First-principles data

We ran Meep, on r²SCAN on DyPtSn (P-62m) and found that its contrast of the reticle's dense line/space pattern is 93.7 % and its mask's best-focus shift between two pitches is 8.9 nm.

When Th2PbC (R-3m) is calculated with Meep, on r²SCAN, the contrast of the reticle's dense line/space pattern is 95.1 % and the mask's best-focus shift between two pitches is 9.6 nm.

We ran Meep, on r²SCAN+rVV10 on PmMgIn2 (P4/mmm) and found that its contrast of the reticle's dense line/space pattern is 92.2 % and its mask's best-focus shift between two pitches is 15.5 nm.

We ran Meep, on r²SCAN on TbMnSi (Pnma) and found that its contrast of the reticle's dense line/space pattern is 94.5 % and its mask's best-focus shift between two pitches is 7.1 nm.

We ran Meep, on r²SCAN on Tb2CoOs3 (R-3m) and found that its contrast of the reticle's dense line/space pattern is 94.0 % and its mask's best-focus shift between two pitches is 8.4 nm.

When GdPd2O4 (I41/a) is calculated with Meep, on r²SCAN, the contrast of the reticle's dense line/space pattern is 100 % and the mask's best-focus shift between two pitches is 8.3 nm.

When cuprostibite (Cu2Sb) is calculated with Meep, on r²SCAN+rVV10, the contrast of the reticle's dense line/space pattern is 93.6 % and the mask's best-focus shift between two pitches is 10.8 nm.

We ran Meep, on r²SCAN on TiWB (Cmcm) and found that its contrast of the reticle's dense line/space pattern is 92.4 % and its mask's best-focus shift between two pitches is 8.6 nm.